{"formula": "W₂Ta₃Si₃C", "sg": "#193", "xc": "PBE", "E_f [eV per atom]": -0.45}
{"formula": "MnBr₂·2H₂O", "sg": "#71", "xc": "r2SCAN+rVV10", "mass density [g cm⁻³]": 3.33, "decomposition energy (negative if stable) [meV atom⁻¹]": 14, "cohesion energy [eV per atom]": 3.50, "experiment": "MnBr2(H2O)2 (CoCl2·2H2O type, monoclinic, C2/m): density 3.102 g/cm³ (298 K, X-ray density)"}
{"formula": "AlZr₂", "sg": "#189", "xc": "r2SCAN", "cell volume per atom [Å^3/atom]": 21.3}
{"formula": "BeCa₂P₂", "sg": "#57", "xc": "HSE06", "calculated direct gap E_g^dir [eV]": 1.64}
{"formula": "NiCu₆S₇", "sg": "#156", "xc": "r2SCAN", "E_f [eV per atom]": -0.31}
{"formula": "EuNa₃Cl₆", "sg": "#148", "xc": "r2SCAN", "mass density [g cm⁻³]": 2.63, "decomposition energy (negative if stable) [meV atom⁻¹]": 24, "cohesion energy [eV per atom]": 3.48}
{"formula": "RbAl(SO₄)₂ (rubidium aluminum sulfate)", "sg": "#147", "xc": "r2SCAN+rVV10", "cell volume per atom [Å^3/atom]": 13.1}
{"formula": "GaReMo₂Ge₅", "sg": "#107", "xc": "r2SCAN", "cell volume per atom [Å^3/atom]": 14.8}
{"formula": "SbO₂F", "sg": "#9", "xc": "r2SCANh", "calculated direct gap E_g^dir [eV]": 3.21, "calculated E_g^SOC [eV]": 3.16, "mass density [g cm⁻³]": 5.78}
{"formula": "Ca₂N (dicalcium nitride)", "sg": "#166", "xc": "r2SCAN+rVV10", "mass density [g cm⁻³]": 2.20, "decomposition energy (negative if stable) [meV atom⁻¹]": -78, "cohesion energy [eV per atom]": 4.01, "total density of states (TDOS) at E_F [per eV per atom]": 0.27}
{"formula": "CuBaF₄", "sg": "#36", "xc": "HSE06", "calculated energy band gap [eV]": 4.44}
{"formula": "TiAlO₃", "sg": "#148", "xc": "r2SCAN", "E_f [eV per atom]": -3.19}